Calculated properties

vacant O site in amorphous In–Ga–Zn oxide (In:Ga:Zn = 5:1:6), sample #4, 162 atoms | HSE06 + transition-state theory with r2SCAN prefactors (remark: a learned potential made the glass; not checked against measurements) | log₁₀ D_q (cm² s⁻¹), q = +2, at 100 °C: -18.7 | log₁₀ D_q (cm² s⁻¹), q = +2, at 200 °C: -15.0 | log₁₀ D_q (cm² s⁻¹), q = +2, at 300 °C: -12.6 | log₁₀ D_q (cm² s⁻¹), q = +2, at 400 °C: -10.9
vacant O site in amorphous In–Ga–Zn oxide (In:Ga:Zn = 3:1:1), sample #4, 168 atoms | DD-PBE0 + transition-state theory with r2SCAN prefactors (remark: a learned potential made the glass; not checked against measurements; the highest saddle's energy is only estimated) | log10 of the defect diffusion coefficient in cm²/s at 100 °C, with the Fermi level at the CBM and trapping at charge 0: -18.9 | log10 of the defect diffusion coefficient in cm²/s at 200 °C, with the Fermi level at the CBM and trapping at charge 0: -15.0 | log10 of the defect diffusion coefficient in cm²/s at 300 °C, with the Fermi level at the CBM and trapping at charge 0: -12.6 | log10 of the defect diffusion coefficient in cm²/s at 400 °C, with the Fermi level at the CBM and trapping at charge 0: -10.9
vacant O site in amorphous In–Ga–Zn oxide (In:Ga:Zn = 4:1:1), mean of the samples | r2SCAN + transition-state theory (remark: a learned potential made the glass; not checked against measurements) | log10 of the defect diffusion coefficient in cm²/s at 100 °C, with the Fermi level at the CBM and trapping at charge 0: -18.6 | log10 of the defect diffusion coefficient in cm²/s at 200 °C, with the Fermi level at the CBM and trapping at charge 0: -15.0 | log10 of the defect diffusion coefficient in cm²/s at 300 °C, with the Fermi level at the CBM and trapping at charge 0: -12.6 | log10 of the defect diffusion coefficient in cm²/s at 400 °C, with the Fermi level at the CBM and trapping at charge 0: -11.0
interstitial hydrogen in amorphous gallium zinc oxide (Ga:Zn = 1:5), mean of the samples | HSE06 + transition-state theory with r2SCAN prefactors (remark: a learned potential made the glass; the activation energy is too high, to judge by measurements) | log₁₀ D_q (cm² s⁻¹), q = +1, at 100 °C: -18.0 | log₁₀ D_q (cm² s⁻¹), q = +1, at 200 °C: -14.4 | log₁₀ D_q (cm² s⁻¹), q = +1, at 300 °C: -12.1 | log₁₀ D_q (cm² s⁻¹), q = +1, at 400 °C: -10.5
hydrogen interstitial (H_i) in a-In-Ga-Zn-O with In:Ga:Zn = 5:1:3, sample #2, 168 atoms | r2SCAN + transition-state theory (remark: a learned potential made the glass; the activation energy is too high, to judge by measurements) | log₁₀ D_q (cm² s⁻¹), q = +1, at 100 °C: -22.4 | log₁₀ D_q (cm² s⁻¹), q = +1, at 200 °C: -17.7 | log₁₀ D_q (cm² s⁻¹), q = +1, at 300 °C: -14.7 | log₁₀ D_q (cm² s⁻¹), q = +1, at 400 °C: -12.5
V_O defect in amorphous In-Ga oxide, In/Ga = 3/1, sample #1, 180 atoms | r2SCAN + transition-state theory (remark: a learned potential made the glass; not checked against measurements) | log₁₀ D_q (cm² s⁻¹), q = +2, at 100 °C: -19.5 | log₁₀ D_q (cm² s⁻¹), q = +2, at 200 °C: -15.5 | log₁₀ D_q (cm² s⁻¹), q = +2, at 300 °C: -13.0 | log₁₀ D_q (cm² s⁻¹), q = +2, at 400 °C: -11.2
oxygen vacancy, amorphous InGaZnO4, 3 K/ps cooling, sample #2, 168 atoms | r2SCAN + transition-state theory (remark: a learned potential made the glass; not checked against measurements; corrected for the glass's own relaxation) | log₁₀ D_q (cm² s⁻¹), q = +2, at 100 °C: -18.0 | log₁₀ D_q (cm² s⁻¹), q = +2, at 200 °C: -14.2 | log₁₀ D_q (cm² s⁻¹), q = +2, at 300 °C: -11.8 | log₁₀ D_q (cm² s⁻¹), q = +2, at 400 °C: -10.0
hydrogen interstitial (H_i) in a-In-Ga-Zn-O with In:Ga:Zn = 1:4:1, sample #4, 174 atoms | r2SCAN + transition-state theory (remark: a learned potential made the glass; the activation energy is too high, to judge by measurements) | log₁₀ D_q (cm² s⁻¹), q = +1, at 100 °C: -22.0 | log₁₀ D_q (cm² s⁻¹), q = +1, at 200 °C: -17.6 | log₁₀ D_q (cm² s⁻¹), q = +1, at 300 °C: -14.8 | log₁₀ D_q (cm² s⁻¹), q = +1, at 400 °C: -12.9